Task: estimate the r2SCAN's bands fitted to HSE06's (with spin-orbit coupling) result for LiH (space group P6_3/mmc) (temperature: 600, bands: hse06, carriers: holes, doping: 20).
Answer: bandgap of the input band structure (HSE06 with SOC) 4.63 eV

Task: estimate the r2SCAN's bands fitted to HSE06's (with spin-orbit coupling) result for ordered Mg0.5Hg0.5O (space group P6_3/mmc) (temperature: 300, bands: hse06, carriers: holes, doping: 19).
Answer: bandgap of the input band structure (HSE06 with SOC) 3.16 eV

Task: estimate the r2SCAN's bands fitted to HSE06's (with spin-orbit coupling) result for Ag3TaTe4 (space group P-43m) (temperature: 300, bands: hse06, carriers: electrons, doping: 19).
Answer: bandgap of the input band structure (HSE06 with SOC) 1.80 eV

Q: What does r2SCAN's bands fitted to HSE06's (with spin-orbit coupling) give for AgScSe2 (space group R-3m) (temperature: 600, bands: hse06, carriers: electrons, doping: 19)?
A: The bandgap of the input band structure (HSE06 with SOC) is 1.76 eV.

Task: estimate the r2SCAN's bands fitted to HSE06's (with spin-orbit coupling) result for LaCuOS (space group P4/nmm) (temperature: 300, bands: hse06, carriers: holes, doping: 19).
Answer: bandgap of the input band structure (HSE06 with SOC) 2.89 eV

Task: estimate the r2SCAN's bands fitted to HSE06's (with spin-orbit coupling) result for BaAgTeBr (space group P4/nmm) (temperature: 300, bands: hse06, carriers: electrons, doping: 19).
Answer: bandgap of the input band structure (HSE06 with SOC) 1.44 eV

Task: estimate the r2SCAN's bands fitted to HSE06's (with spin-orbit coupling) result for CaAlSiH (space group P3m1) (temperature: 300, bands: hse06, carriers: holes, doping: 19).
Answer: bandgap of the input band structure (HSE06 with SOC) 0.89 eV

Task: estimate the r2SCAN's bands fitted to HSE06's (with spin-orbit coupling) result for HgZn3Te4 (space group I-42m) (temperature: 300, bands: hse06, carriers: electrons, doping: 19).
Answer: bandgap of the input band structure (HSE06 with SOC) 1.35 eV

Q: What does r2SCAN's bands fitted to HSE06's (with spin-orbit coupling) give for InTiTaO6 (space group P2_1/c)?
A: The bandgap of the input band structure (HSE06 with SOC) is 5.03 eV.

Q: What does r2SCAN's bands fitted to HSE06's (with spin-orbit coupling) give for YHPo (space group P-6m2) (temperature: 300, bands: hse06, carriers: holes, doping: 19)?
A: The bandgap of the input band structure (HSE06 with SOC) is 1.49 eV.